Computed values

| compound | symmetry | case | functional | remark | result | observed |
|---|---|---|---|---|---|---|
| Pd$_2$Ge | #129 | - | GGA-PBEsol | - | volume 15.1 Å³/atom | - |
| Sr$_3$BaBr$_4$I$_4$ | #107 | - | r²SCAN | - | highest zone-centre vibration of the computed cell 150.2 cm⁻¹ | - |
| Ag2GaInS4 | I-4 | - | r²SCAN | without LO-TO splitting | highest zone-center phonon 342 cm-1 | - |
| ZrTa2Rh9 | P-3m1 | -1% uniaxial strain along [11-20] | HSE03 | - | computed band gap 0.00 eV | - |
| LiBeAs | P4/nmm | - | GGA-PBEsol | - | computed band gap 0.92 eV | - |
| TiZr$_2$HfO$_8$ | #111 | (100) plane strained biaxially by +0.5% | GGA-PBEsol | - | energy relative to the unstrained cell 0.722 meV/atom; mean in-plane stress, positive in tension 2.142 GPa | - |
| Ti6Ga2N | P-3m1 | - | PET-OMat-S (machine-learned potential) | - | formation energy -0.73 eV/atom | - |
| Cu$_2$Ni$_3$Y | #191 | (0001) plane strained biaxially by -0.75% | MACE-MPA-0 (machine-learned potential) | - | energy relative to the unstrained cell 1.244 meV/atom; mean in-plane stress, positive in tension -1.898 GPa | - |
| Zn$_2$MgS$_2$Se | #119 | - | r²SCAN | - | formation energy -1.15 eV/atom | - |
| Al2S3 | C2/m | -3% biaxial strain in the (001) plane | HSE06+D3(BJ) | - | computed band gap 3.20 eV | unstrained Al2S3 (P61): band gap 4.1 eV |
| Al$_2$NbMo | #123 | - | HSE | - | density of states within about 0.2 eV of the Fermi level 0.496 states/eV per atom; mean Fermi velocity 6.244 10⁵ m/s | - |
| InAl$_3$S$_6$ | #8 | (001) plane strained biaxially by +3% | MACE-MPA-0 (machine-learned potential) | - | energy relative to the unstrained cell 9.811 meV/atom; mean in-plane stress, positive in tension 1.899 GPa | - |
| ZnBa$_2$F$_6$ | #164 | +1.5% uniaxial strain parallel to [0001] | r²SCAN | - | mean transverse strain -0.479 % | - |
| PdSe$_6$Br$_2$ | #2 | - | PBE0 | - | computed band gap 2.32 eV | - |
| Zr$_2$YN$_3$ | #164 | - | GGA-PBEsol | - | lowest optical phonon at the zone centre (negative if imaginary) 144.0 cm⁻¹; resistivity from phonons at 300 K (in the basal plane) 14.84 μΩ cm; resistivity from phonons at 300 K (along c) 16.99 μΩ cm; electron-phonon coupling constant λ 0.549; electrons' mean free path at 300 K 7.509 nm | - |
| InTe | Fm-3m | - | HISS | - | density of states within about 0.2 eV of the Fermi level 0.440 states/eV per atom; mean Fermi velocity 10.18 10⁵ m/s | - |
| ZrSnTe4 | P2/m | - | HSE06+D3(BJ) | - | volume 29.5 Å³/atom | - |
| W$_2$N | #194 | - | r²SCAN | - | resistivity from phonons at 300 K (in the basal plane) 23.98 μΩ cm; resistivity from phonons at 300 K (along c) 20.95 μΩ cm; electron-phonon coupling constant λ 0.618; electrons' mean free path at 300 K 4.033 nm | W2N (β, Fm-3m): resistivity 71 μΩ cm (298 K) |
| Rb3NbSeTe3 | R3m | - | GGA-PBEsol | doubtful | static dielectric constant 9.2 | - |
| Ga$_2$Al$_2$SiO$_8$ | #12 | - | MACE-MPA-0 (machine-learned potential) | - | volume 10.2 Å³/atom | - |
| Co$_4$CuFeSc$_2$C$_2$ | #139 | P = 8 GPa | GGA-PBEsol | - | volume 10.5 Å³/atom | - |
| Ga$_2$FeSi | #194 | (0001) plane strained biaxially by -1.2% | HSE | - | volume 13.1 Å³/atom | - |
| AgZrSi | #187 | - | GGA-PBEsol | - | volume 17.1 Å³/atom | - |
| WNbS2Se2 | R3m | - | rev-vdW-DF2 | doubtful: it includes the strain energy of another functional's geometry | formation energy -0.88 eV/atom | - |